Simulation summary

Q: What does DD-PBE0 give for interstitial hydrogen in low-density amorphous InGaZnO$_{4}$ (5.53 g/cm³) (Fermi level at the conduction band minimum, against ½H2) (remark: a learned potential made the glass; not checked against measurements; some of its traps are shallow in r2SCAN, and may ionise in a larger cell)?
A: The standard deviation of the formation energy over sites, charge state -1 is 0.38 eV.